Within HSE06, Sb replacing N in 2H-aluminum nitride (net spin 1 μB at charge +5 and 0 μB at charge +4, in a metastable form at charge +4) (remark: one charge is never the lowest (negative U); the spin is unsure; an unsure charge correction; such values missed their lab check) is found to have a relaxation energy (charge +5, from the geometry of charge +4) of 1.18 eV, a Huang Rhys factor (charge +5, from the geometry of charge +4) of 47, an effective phonon energy (charge +5, along the +5/+4 configuration coordinate) of 22 meV, a relaxation energy (charge +4, from the geometry of charge +5) of 1.15 eV, a Huang Rhys factor (charge +4, from the geometry of charge +5) of 61 and an effective phonon energy (charge +4, along the +5/+4 configuration coordinate) of 16 meV. The Sc–Zr complex (Sc_{Hf}–Zr_{Hf}) in monoclinic hafnium oxide in P2₁/c (charge +1, spin 1, about C1 symmetry, nucleus: Sc with 7 O at 2.11 to 2.21 Å, part of the defect, 2.16 Å from the atom with the most spin) was studied in HSE06, where its net spin on the atom (in its Voronoi cell) equals -0.015 electrons, its net s spin on the atom (in its PAW sphere) equals -0.002 electrons, its net p spin on the atom (in its PAW sphere) equals -0.003 electrons and its net d spin on the atom (in its PAW sphere) equals -0.016 electrons. Within r²SCAN, an O atom (bonded to 2 In and 2 Zn; 3.39 Å from the defect) at an O vacancy holding one H (charge -1; as H on metal; the missing O was bonded to 2 In, 1 Ga and 1 Zn; nearest metals In at 2.0 Å, In at 2.2 Å, Zn at 2.5 Å, Ga at 3.0 Å and Zn at 3.1 Å) in In-Ga-Zn oxide (amorphous, 2:1:3 metal atomic ratio) (remark: not checked against measurements; a learned potential made the glass; metals trap two of the electrons, and in HSE06 such forms are almost never as stable as charge +1; without the cell's charged background, about 0.2 eV higher per unit of positive charge; with the core hole its sign may differ) is found to have an initial-state O 1s binding-energy shift (relative to its element's mean in the defect-free film) of -0.47 eV and an initial-state O 1s binding-energy shift (relative to the same atom without the defect) of -0.06 eV. An O atom (bonded to 4 Zn; 3.70 Å from the defect) at interstitial H (charge -1; as a hydroxyl; nearest metals Zn at 2.5 Å, Zn at 2.6 Å, Zn at 2.6 Å, Zn at 2.7 Å and In at 2.7 Å) in a-InZnO (In:Zn = 1:5) was studied in r²SCAN (remark: such values missed their lab check; a learned potential made the glass; it may ionize in a larger cell; metals trap two of the electrons, and in HSE06 such forms are almost never as stable as charge +1; includes a lasting rearrangement of the glass), where its quadrupole coupling C_Q of ¹⁷O equals -1.92 MHz and its field-gradient asymmetry η equals 0.60. One impact of a neutral 25 eV Ar atom on H-Si(110) with one Si-H bond on each topmost Si atom (incident along the normal, on a line that passes 1.30 Å from H 1.2 Å above the top and 1.31 Å from Si at the top, slab at 0 K, at the moment of the greatest force on the projectile) was studied in RPBE on r²SCAN geometries (remark: not checked against measurements; one trajectory, not a mean), where its potential energy (relative to the slab at rest and the projectile far away) equals 15.41 eV. The 11 O atoms (those within 4 Å of the defect) at an O vacancy holding one H (charge +1; as H on metal; the missing O was bonded to 2 Ga and 1 Zn; nearest metals Ga at 1.8 Å, Ga at 1.8 Å, Zn at 2.6 Å, Zn at 3.2 Å and Ga at 3.4 Å) in amorphous In-Ga-Zn oxide (In:Ga:Zn = 1:3:6) was studied in r²SCAN (remark: not checked against measurements; a learned potential made the glass; without the cell's charged background, about 0.2 eV higher per unit of positive charge), where its mean initial-state O 1s binding-energy shift (relative to the same atoms without the defect) equals 0.17 eV. The adsorbed product of the step NH3 → NH2* + H* (NH3 dissociates at a bond to H) on bare (100)-oriented germanium surface with asymmetric dimers in a primitive (2×2) pattern (coverage 0.78 per nm²) was studied in r²SCAN on r²SCAN+rVV10 geometries (remark: the product may have lower forms), where its shift of the vacuum level by the adsorbate (relative to the adsorbate-free surface) equals -0.23 eV. Within harmonic transition-state theory on RPBE//rev-vdW-DF2, the reaction HCl* → Cl* + H* on Al-terminated RuAl(100) precovered with 5.6 Cl per nm² (1.07 nm² cell) (remark: the search may have missed a lower arrangement of the layer; any barrier to entering the layer is left out) is found to have a log10 of the reaction probability per collision from the gas (300 °C, if the layer doesn't block it) of -3.5. Within r²SCAN+rVV10, P on Ge's site in Ge4Se3S in P-1 (an ordered alloy, on the 2i site with 1 S + 2 Se neighbours at a mean 2.53 Å) is found to have a Bader charge of the P atom (defect charge +1) of 0.56 e and a Bader charge of the P atom (defect charge -1) of 0.04 e. Cr replacing Al in ordered In₀.₂₅Al₀.₇₅P in P-43m (an ordered alloy) was studied in r²SCAN with HSE06 band edges (remark: such peaks were too low in GaN; this method missed its lab check on levels), where its emission peak if radiative (hole capture at charge -1) equals 1.36 eV. W replacing Ti in antiferrodistortive strontium titanate (charge +1, spin 1/2, about C1 symmetry, nucleus: Ti with 6 O at 1.89 to 2.00 Å, 3.92 Å from the atom with the most spin) was studied in DD-PBE0 on HSE06 geometries (remark: some of the distortion may be the host's own), where its net spin on the atom (in its Voronoi cell) equals 0.083 electrons. the Mo(110)/BCC Ta(110) coincidence interface doped with Ge (one solute atom per 0.63 nm², matched at 9:8 surface cells, rotated by 19.5°, Ta strained by 1.1% and 1.1%) was studied in RPBE (remark: the same calculation in r2SCAN missed its lab check; an idealized interface, with no sites tried inside the Ta; an atom of the conductor has entered the other material), where its Rice-Wang change in the work of separation per solute atom (negative if embrittling) (solute on the Mo fracture surface) equals -1.40 eV. Within HSE06 ΔSCF on r²SCAN geometries, an O atom (neighbours Ga at 1.85 Å (which has 4 O), Ga at 1.86 Å (4 O), Ga at 1.96 Å (5 O); 3.0 Å from the defect) at an O vacancy (charge +2; the missing O was bonded to 3 Ga; nearest metals Ga at 2.2 Å, Ga at 2.6 Å, Ga at 2.6 Å, Ga at 3.1 Å and Ga at 3.2 Å) in a-InGaO (In:Ga = 1:2) (remark: not checked against measurements; a learned potential made the glass; includes a lasting rearrangement of the glass; without the cell's charged background, about 0.2 eV higher per unit of positive charge) is found to have a core-level O 1s binding-energy shift (relative to its element's mean in the defect-free film) of 0.71 eV. Within ωB97M-V//ωB97X-D3(BJ), the gas-phase dissociative electron attachment e⁻ + SeMe(tBu) → Se(tBu) + CH3⁻ (remark: not checked against measurements) is found to have a thermochemical threshold energy at 0 K of 2.59 eV. Within HSE06, the N–S complex (N_{O}–S_{O}) in wurtzite zinc oxide (charge 0, spin 1/2, about Cs symmetry, nucleus: Zn with 2 O at 1.95 Å, 1 N at 1.98 Å and 1 S at 2.26 Å, 1.98 Å from the atom with the most spin) (remark: the isotropic part lacks core polarization) is found to have a principal ⁶⁷Zn hyperfine value (smallest in size) of -5.44 MHz, a principal ⁶⁷Zn hyperfine value (middle in size) of -21.4 MHz and a principal ⁶⁷Zn hyperfine value (largest in size) of -27.8 MHz. Within LDA on PBEsol geometries, magnesium atoms randomly occupying aluminum lattice sites in copper dialuminide in I4/mcm (11.9 per 100 lattice sites, or 18% of the Al sites) is found to have a density of states at the Fermi level of 0.35 states/(eV atom). Within PBEsol, Zn at the coincidence interface of Cu(111) with C-terminated 3C-SiC(-1-1-1) (one solute atom per 0.72 nm², matched at 13:9 surface cells, rotated by 13.9°, SiC strained by -1.4% and -1.4%) (remark: the same calculation in r2SCAN missed its lab check; an idealized interface, with no sites tried inside the SiC) is found to have a Rice-Wang change in the work of separation per solute atom (negative if embrittling) (solute on the Cu fracture surface) of -0.18 eV. Be on Ta's site in amorphous Ni50Ta50 (mean over sites) was studied in PBEsol on r²SCAN geometries (remark: not checked against measurements; a learned potential made the glass; some hops differ from the host atom's; only 2 sites gave a value; sites were chosen for an easy hop of the host's atom), where its binding energy to a neighbouring Ta vacancy (positive if they attract) equals -0.42 eV. F substituting for the O of an O dangling bond backed by a single Al, near the a-Al₂O₃/monolayer WSe₂ interface (1.0 Å into the amorphous Al2O3 from interface 2) was studied in HISS (remark: one site in one model; shallow levels aren't counted), where its stable charge across the gap of monolayer WSe2 equals 0.00 e. Within optB88-vdW on rev-vdW-DF2 geometries, an ordered monolayer of the phosphonic acid C7H9O3P (R-PO(OH)2 → RPO3H* + ½ H2, R = benzyl) on bare Ru(0001) (3.97 molecules per nm², 2 per cell) (remark: this kind of calculation missed its lab check; such changes were mostly too negative; noisy by about 0.05 eV) is found to have a change in work function on coating of -2.29 eV. AlH(CH₃)₂* → Al(CH₃)₂* + H* on Al/Ni-terminated NiAl(110) with 3.0 (EtCp) per nm² already adsorbed (1.64 nm² cell) was studied in rev-vdW-DF2 (remark: this method missed its lab check on clean surfaces' barriers; the layer rearranges into a higher form than its reference, and a lower one may exist; the clean surface's cell may differ in width), where its energy of the transition state less that on the clean surface, both relative to the gas equals 0.63 eV. an Ni atom dissolved interstitially in amorphous LaAlO₃ (charge +1, mean over cells' lowest sites) was studied in r²SCAN (remark: a learned potential made the glass), where its Bader charge of Ni equals 0.67 e and its net spin moment equals 1 μB. An In atom (bonded to 5 O; 2.70 Å from the defect) at an O vacancy holding two H (charge +2; as one H on metal and a hydroxyl; the missing O was bonded to 2 In and 2 Zn; nearest metals In at 1.9 Å, Zn at 2.1 Å, Zn at 2.2 Å, In at 2.6 Å and Zn at 3.7 Å) in In-Ga-Zn oxide (amorphous, 5:1:3 metal atomic ratio) was studied in r²SCAN (remark: such values missed their lab check, which had only other elements; a learned potential made the glass), where its quadrupole coupling C_Q of ¹¹⁵In equals 254 MHz and its field-gradient asymmetry η equals 0.73. An O atom (bonded to 3 Ga; 3.75 Å from the defect) at an O vacancy (charge 0; the missing O was bonded to 2 Ga and 1 Zn; nearest metals Ga at 1.6 Å, Ga at 1.7 Å, Zn at 2.6 Å, Ga at 3.0 Å and Ga at 3.3 Å) in amorphous Ga-Zn oxide (Ga:Zn = 5:1) was studied in LAK on r²SCAN geometries (remark: such values missed their lab check; a learned potential made the glass), where its quadrupole coupling C_Q of ¹⁷O equals 5.08 MHz.